First-principles data

CdCuO₂ [I4₁/a, No. 88] by r²SCAN+U (remark: the magnetic order is undecided) -> magnetic moment per atom 0.00 μ_B/atom
AlBe₂LiP₂Se [P6₃, No. 173] by r2SCAN -> magnetic moment per atom 0.00 μ_B/atom
AlC [P3̄, No. 147] by r²SCAN+rVV10 -> magnetic moment per atom 0.00 μ_B/atom
Sb₂SiSe₇ [P1̄, No. 2] by r²SCAN+rVV10 -> magnetic moment per atom 0.00 μ_B/atom
InMgSiN₃ [P6₁, No. 169] by r2SCAN -> magnetic moment per atom 0.00 μ_B/atom
WIr₂O₇ [Pmmm, No. 47] by r²SCAN+rVV10 -> magnetic moment per atom 0.00 μ_B/atom
BiBa [P6₃/mmc, No. 194] by r2SCAN -> magnetic moment per atom 0.00 μ_B/atom
RuTi₄Ge [Pm, No. 6] by r2SCAN -> magnetic moment per atom 0.00 μ_B/atom
AgMgF4 [Cc] by r2SCAN -> magnetic moment per atom 0.00 μ_B/atom
MgNiGe3As4 [P-1] by r²SCAN+rVV10 -> magnetic moment per atom 0.00 μ_B/atom
PtSb4Si4Te11 [P1] by r²SCAN+rVV10 -> magnetic moment per atom 0.00 μ_B/atom
Co₂BiYSe₅ [P2₁/m, No. 11] by r²SCAN+U+rVV10 -> magnetic moment per atom 0.00 μ_B/atom
MgRu3Sb3 [P61] by r²SCAN+rVV10 -> magnetic moment per atom 0.00 μ_B/atom
Sn₃IrFe₄Ta₂Ti [I4̄m2, No. 119] by PBEsol -> magnetic moment per atom 0.00 μ_B/atom
CsCl-type InRh by r2SCAN -> magnetic moment per atom 0.00 μ_B/atom
NiY₇B₁₃ [P6̄, No. 174] by r2SCAN -> magnetic moment per atom 0.00 μ_B/atom
Fe₄Ti₂GeSb [P4/mmm, No. 123] by r2SCAN -> magnetic moment per atom 0.00 μ_B/atom
CdHgMg₂Te₄ [R3m, No. 160] by r²SCAN+rVV10 -> magnetic moment per atom 0.00 μ_B/atom
VAcO₃ [Imma, No. 74] by r²SCAN+U -> magnetic moment per atom 0.00 μ_B/atom
V₂PdZnO₆ [P2/m, No. 10] by r²SCAN+U (remark: the magnetic order is undecided) -> magnetic moment per atom 0.00 μ_B/atom
BaLa2SnTe2 [P-3m1] by r2SCAN -> magnetic moment per atom 0.00 μ_B/atom
MoBi₂O₅ [Pc, No. 7] by r²SCAN+rVV10 -> magnetic moment per atom 0.00 μ_B/atom
TiGeMoO₆ [P1̄, No. 2] by HSE06 -> magnetic moment per atom 0.00 μ_B/atom
Ni₃Cu₂S₄ [P3̄m1, No. 164] by r²SCAN+rVV10 -> magnetic moment per atom 0.00 μ_B/atom